Computed values

We ran PBEsol on Nb5 Si3 (I4/mcm) and found that its net moment is 0.00 μB/atom.

When La1 Rh1 Si3(110) (I4mm) is calculated with r2SCAN, the surface energy is 1.27 J/m2.